First-principles data

As at the Σ9 (114)[1-10] symmetric tilt grain boundary in bcc Mo (one solute atom per 0.84 nm²) was studied in PBEsol (remark: the same calculation in r2SCAN missed its lab check), where its segregation energy from a substitutional site in bulk Mo (negative if bound) (most stable site) equals -1.45 eV.